4H-SnS2 (P63mc) was studied in optB86b-vdW, where its magnetic moment equals 0.00 μB/atom.